* LaIrZn (P31m), substitutional Ga on the Zn site (Ga(Zn)), 1 in 9: mBEEF electronic DOS in a window of about ±0.4 eV centered on the Fermi energy 0.495 states/eV per atom
* Mg3LaAl8 (P3m1), Ge substituting for Al (site 1 of 4), 12.5% Ge: DFT (PBEsol) electronic DOS in a window of about ±0.4 eV centered on the Fermi energy 0.451 states/eV per atom
* K2AgVCl6 (P-3m1), (10-10) surface, 11.9 Å film: DFT (r2SCAN) average nearest-neighbour interatomic distance 2.588 Å, film thickness (nucleus to nucleus) 9.962 Å, smallest interatomic separation 2.385 Å
* MnO2 (manganese(IV) oxide), thin (001)-oriented layer, about 10 Å thick, with Se for the outermost O: BEEF-vdW net magnetic moment μ 1.00 μB per atom
* Cd3ZnTe4 (Pm), neutral Cd vacancy (site 1 of 3), 32-atom cell, from the pure elements: SevenNet-l3i5 (machine-learned potential) defect formation energy 1.43 eV
* SnGe3Se3Te(010) slab (Cm), 4.1 Å film: DFT (PBEsol) calculated lowest direct band-gap energy E_dir 0.904 eV
* Cs2MnSnTe4(001) slab (Fddd), 19.0 Å film: HISS largest local spin magnetic moment μ_spin 4.599 Bohr magnetons
* LaPt2Ag3 (P6/mmm), substitutional Sr on the La site (Sr(La)), 1 in 6: SCAN+rVV10 electronic DOS in a window of about ±0.4 eV centered on the Fermi energy 0.308 states/eV per atom